Calculated properties

According to PET-MAD-S 1.6+D3(BJ) (machine-learned potential), CsCl-type RbI (space group Pm-3m) (+1% biaxial strain in the (001) plane) has an energy relative to the unstrained cell of 0.867 meV/atom and a mean in-plane stress, positive in tension of 0.343 GPa.

At the PBEsol level, In2Ga2SeTe3 (space group Fmm2) (-1.2% biaxial strain in the (001) plane) shows an energy relative to the unstrained cell of 2.083 meV/atom and a mean in-plane stress, positive in tension of -0.923 GPa.

According to PBEsol, PbCdGeS4 (space group I-4) (+1.2% biaxial strain in the (001) plane) has an energy relative to the unstrained cell of 0.707 meV/atom and a mean in-plane stress, positive in tension of 0.363 GPa.

According to r²SCAN, Ce₃Tl (space group Pm-3m, #221) ((001) in-plane biaxial strain of +2%) (remark: doubtful) has an energy relative to the unstrained cell of 3.455 meV/atom and a mean in-plane stress, positive in tension of 1.404 GPa.

According to PBE+D3(BJ), In3GaTe4 (space group P3m1) (+2% biaxial strain in the (0001) plane, other dimensions held) has an energy relative to the unstrained cell of 5.254 meV/atom and a mean in-plane stress, positive in tension of 1.218 GPa.

At the SevenNet-l3i5+D3(BJ) (machine-learned potential) level, MgZnO₂ (space group P-4m2, #115) (-3% (001) biaxial strain, out-of-plane dimension fixed) shows an energy relative to the unstrained cell of 19.54 meV/atom and a mean in-plane stress, positive in tension of -9.214 GPa.

At the r²SCAN level, LaYAl₂O₆ (space group R32, #155) (-1% axial strain in the [0001] direction) shows an energy relative to the unstrained cell of 1.330 meV/atom and a uniaxial stress, positive in tension of -3.805 GPa.

According to PBE, NbWO4 (space group Cmmm) (-2.4% uniaxial strain along [100], other dimensions held) has an energy relative to the unstrained cell of 14.13 meV/atom and a uniaxial stress, positive in tension of -16.31 GPa.

At the Stillinger-Weber (force field) level, 18R-zinc(II) sulfide (-0.5% axial strain in the [0001] direction) shows an energy relative to the unstrained cell of 0.103 meV/atom and a uniaxial stress, positive in tension of -0.334 GPa.

According to PBEsol, a freestanding sheet of germanium(II) selenide (GeSe) (in-plane uniaxial ε = -1%, ⊥ shortest lattice translation) has an energy relative to the unstrained cell of 0.418 meV/atom and a uniaxial stress, positive in tension of -0.264 N/m.

At the AIREBO (force field) level, a sheet of C (-2% uniaxial strain in its plane, at right angles to a shortest lattice vector) shows an energy relative to the unstrained cell of 9.358 meV/atom and a uniaxial stress, positive in tension of -6.065 N/m.

At the PBE level, α-caustic soda (space group Cmcm, #63) ([100], [010] shear strain component = +5.4%) shows an energy relative to the unstrained cell of 0.758 meV/atom and a shear stress of 0.410 GPa.

At the PET-MAD-S 1.6 (machine-learned potential) level, CoNiGeSi (space group P2₁, #4) ((001) in-plane biaxial strain of -1%) shows an energy relative to the unstrained cell of 1.604 meV/atom and a mean in-plane stress, positive in tension of -2.234 GPa.

According to GFN1-xTB (tight binding), In₅GaN₆ (space group P3m1, #156) ((0001) in-plane biaxial strain of -1.5%) has an energy relative to the unstrained cell of 3.294 meV/atom and a mean in-plane stress, positive in tension of -2.150 GPa.

According to PET-OMat-S (machine-learned potential), anatase-type tin(IV) oxide (+3% axial strain in the [001] direction) has an energy relative to the unstrained cell of 4.491 meV/atom and a uniaxial stress, positive in tension of 3.342 GPa.

At the PBE+D3(BJ) level, 1T-HfSe2 (space group P-3m1) (+1.5% biaxial strain in the (0001) plane) shows an energy relative to the unstrained cell of 4.524 meV/atom and a mean in-plane stress, positive in tension of 1.998 GPa.